DFT results

At the DFT (PBEsol) level, substitutional Zn on the Ni site (site 1 of 5) in Ni7Pt4Fe5 in Pmmm (14.3% Zn-doped) shows a lattice parameter a of 3.632 Å, a b of 3.689 Å, a c-axis lattice parameter of 14.52 Å, a ⟨d⟩ from the doped site to its 12 NNs of 2.609 Å and a change in cell volume per atom of 1.301 %.